First-principles data

Within HSE06 hybrid DFT, NaLiCa2SbP (Pm) is found to have an average distance from Sb to its 8 nearest neighbors of 3.051 angstrom.

ordered NaMg0.5Zn0.5Sb0.25As0.75 (Fmm2) was studied in HSE06 hybrid DFT, where its average distance from Sb to its 8 nearest neighbors equals 2.893 angstrom.